interstitial H near the interface of Al2O3 on In0.5Ga0.5As(110), 0.1 Å into the amorphous Al2O3 from interface 2, the lower (110) face of In0.5Ga0.5As against Al2O3, bonded to 1 As at charge +1, bonded to 1 As at charge -1; HISS (remark: one site in one model; not converged with the cell's size; the same calculation in HSE06 missed its lab check); (+1/-1) charge transition level above the VBM of In0.5Ga0.5As: 0.54 eV